compound  case  method  remark  out-of-plane electronic polarizability per area over ε0 (slope of the potential step against the field) [Å]
a 3-layer stack of InSe in AbbA CaaC AbbA stacking  sites lettered from the bottom, anions in capitals, in an applied vertical field D/ε0, positive upward, atoms held fixed  HSE06 on r²SCAN+rVV10 geometries  not checked against measurements  21.45
bilayer 3R-WSe2 with stacking sequence AbA-BcB from bottom to top  notation starts at the bottom, capitals mark anions, subject to a perpendicular field D/ε0, positive when directed upward, structure kept fixed  HSE06 on r²SCAN+rVV10 geometries  not checked against measurements  11.00
4-layer stack of H-MoTe2 in AbA BcB CaC AbA stacking  notation starts at the bottom, capitals mark anions, subject to a perpendicular field D/ε0, positive when directed upward, structure kept fixed  r²SCAN+rVV10  not checked against measurements  25.20
a 3-layer stack of MoSe2 in AbA CaC AbA stacking  sites lettered from the bottom, anions in capitals, in an applied vertical field D/ε0, positive upward, atoms held fixed  rev-vdW-DF2  not checked against measurements  17.10